compound & case & functional & N(E) within ~0.2 eV of E$_F$ [states/eV per atom] \\
\hline
CuAl2-type Zr$_2$Rh & (001) biaxial strain, ε$_∥$ = -2.25%, ε$_⊥$ = 0 & PBEsol+SOC & 1.282 \\